DFT results

## NiSbO2 in C2221, (001) surface, 9.8 Å film
PBEsol results
DOS within ~0.2 eV of EF: 0.473 states/eV per atom
DOS spin polarization near EF: -61.65 %
max. atomic spin moment ms: 1.016 Bohr magnetons

## Al₅Co₆Ga in Cmmm, neutral Co vacancy (next to 6 Al and 2 Ga), 36-atom supercell, elemental reference states
r2SCAN-L results
remark: doubtful: it includes the strain energy of another functional's geometry
formation energy E_f: 0.94 eV

## SSe₂Te₂Zn₅(100) surface in I-4m2, 4.1 Å thick layer
LDA results
calculated VBM–CBM gap: 1.98 eV

## GeIr₃ in I4/mcm, Ru at the Ir position (12-fold site), Ru doping level: 4.17%
MS0 results
DOS within ~0.4 eV of EF: 0.629 states/eV per atom

## Fr2VOF5 in I4mm
PBEsol results
calculated minimum direct band gap: 2.906 eV

## BaMn₂O₅Sr in P4/mmm, Ni at the Mn position, on 1 of 8 sublattice sites
r2SCAN+rVV10 results
remark: not the ground state
substitutional energy: 2.38 eV

## Mo₂Nb₃W(010) surface in Cm, 6.4 Å thick layer
r²SCAN results
DOS within ~0.2 eV of EF: 1.044 states/eV per atom

## TaZn₂ in P6₃/mmc, Ga at the Zn position (6-fold site), Ga doping level: 12.5%
PBEsol results
DOS within ~0.4 eV of EF: 0.409 states/eV per atom

## RuV, (110) film, ca. 8 Å thick
HSE06 results
work function φ: 4.73 eV

## B₂CCaPt₂ in I4/mmm, neutral B vacancy, calculated in a cell of 30 atoms
r²SCAN results
DOS within ~0.4 eV of EF: 0.195 states/eV per atom

## ordered In₀.₅Ga₀.₅P(11-20) surface in P3m1, 4.0 Å thick layer
PBEsol results
electron affinity: 3.84 eV

## pyrite N₂Pt(001) surface, 4.8 Å thick layer
r²SCAN results
remark: doubtful: the cell's symmetry or starting geometry may have kept it from a lower structure
calculated minimum direct band gap: 0.225 eV